Computed values

r2SCAN+rVV10 gives Ag₂GaSbTe₄ in Fmm2, #42 a volume of 31.6 Å³/atom. r2SCAN+rVV10 gives Tl₃Ce₂NpS₆ in C2/m, #12 a cohesive energy of 4.88 eV/atom, a density of 6.59 g/cm³ and a formation energy with spin-orbit coupling of -1.561 eV/atom. r2SCAN predicts that Ti3Pd3Au2 in P4/mmm has a states at the Fermi level per eV per atom of its element (Ti 3d) of 1.26, a states at the Fermi level per eV per atom of its element (Pd 4d) of 0.20 and a states at the Fermi level per eV per atom of its element (Au 5d) of 0.085. r2SCAN predicts that Mg₃Zn₈Ga in R3m, #160 has a mean Bader charge (Mg) of 1.56 e, a mean Bader charge (Zn) of -0.55 e and a mean Bader charge (Ga) of -0.28 e. r2SCAN+rVV10 predicts that As₂Te₂S in P1̄, #2 has a bulk modulus of 18 GPa. r2SCAN predicts that Ba₂Ag₇Zn₂ in C2/m, #12 has an interband ε2 (0.5 eV) of 104, an interband ε2 (0.75 eV) of 63, an interband ε2 (1 eV) of 34, an interband ε2 (1.25 eV) of 23, an interband ε2 (1.5 eV) of 15 and an interband ε2 (2 eV) of 7.2. r2SCAN + spin-orbit coupling predicts that Cr4ZnC2P in P-6m2 has an orbital moments (spins along c, P) of 0.003 μB and an orbital moments (spins along a, P) of 0.000 μB. r2SCAN+rVV10 predicts that La5PtTe4 in I4/mmm has an interband ε2 (3 eV) of 5.3 and an interband ε2 (5 eV) of 8.7.